Calculated properties

| crystal | space group | functional | remark | energy of mixing ΔE_mix (reference states: BaSnO3 and BaZrO3, both in space group Pm-3m) [meV/atom] |
|---|---|---|---|---|
| Ba2ZrSnO6 | Fm-3m | vdW-DF3-opt1 | doubtful: the cell and its end members may not have kept one structure | -29.41 |